crystal & space group & method & remark & excess enthalpy over a mechanical mixture of Cm Ge₃Si₂C and Cm Sn₃Si₂C [meV atom⁻¹] \\
\hline
SnGe₂Si₂C & Cm & PET-OMAD-S (machine-learned potential) & doubtful: the cell and its end members may not have kept one structure & 37.65 \\